Calculated properties

crystal  symmetry  case  method  remark  result
AlMg2LiS4  I-42m  temperature: 300  Boltzmann equation in r2SCAN  -  r2SCAN BTE lattice thermal conductivity at 300 K, averaged over x, y and z 18.42 W/m-K; lattice thermal conductivity along the least conductive direction at 300 K (r2SCAN) 17.1 W/m-K; max/min LTC anisotropy at 300 K (DFT-r2SCAN + BTE) 1.23; average phonon broadening relative to mode frequency at 300 K from the BTE with the r2SCAN functional 0.84 %; fractional contribution of intermode tunnelling to κ_ph at T = 300 K from the phonon Boltzmann equation in r2SCAN 0.95 %
ZrTa2S6  P-31m  -  r2SCAN+rVV10  -  signed spin polarisation of the current (majority +, minority −) 0.00 %; √⟨v_F²⟩ 4.83 10⁵ m/s; minimum plasma energy ħω_p over all directions 1.29 eV; ρλ product 19.5 10⁻¹⁶ Ω m²; (ρλ)_min (best transport axis) 13.7 10⁻¹⁶ Ω m²; resistivity times electron mean free path along the axis where the product is largest 135.9 10⁻¹⁶ Ω m²
TiCo3Ni3Li2O9(11-21) slab  P31m  -  DFT-r2SCAN  may be polar  specific surface energy 1.25 J m-2
Ni5GeO8  C2/m  -  r2SCAN+U  -  magnetization M 0.00 Bohr magnetons per atom